DFT results

With RPBE//r2SCAN+rVV10, we obtain for the etch step (*O)3Si(OSi(CH3)3) + HF(g) + NH3(g) → (*O)2SiF(OSi(CH3)3) + *OH + NH3(g) (HF breaking the Si-O back bond, with NH3 as the proton's relay) on silylated a-SiO2 (OSiMe3: 2.1 nm⁻², OH: 2.1 nm⁻²) (scission of the 1.61 Å bond at the Si with starting Si-O bonds of 1.59, 1.61, 1.65 and 1.65 Å, in-plane cell area 1.45 nm²) (remark: r2SCAN+rVV10 missed its lab check on barriers; one patch of a glass that a learned potential made; one site of one small amorphous model) an activation energy from the adsorbed state of 1.02 eV, a TS energy relative to isolated reactants of 0.59 eV and an E(TS) − E(adsorbed products) of 0.49 eV.